Computed values

An O atom (bonded to 1 In and 2 Zn; 3.60 Å from the defect) at an O vacancy (charge 0; the missing O was bonded to 1 Ga and 3 Zn; nearest metals Ga at 1.6 Å, Zn at 1.7 Å, Zn at 2.5 Å, Zn at 2.6 Å and Zn at 3.7 Å) in underdense amorphous InGaZnO4 of density 5.24 g/cm³ was studied in HSE06 on r2SCAN geometries (remark: such values missed their lab check; a learned potential made the glass), where its ¹⁷O NMR quadrupolar coupling parameter C_Q equals 3.95 MHz.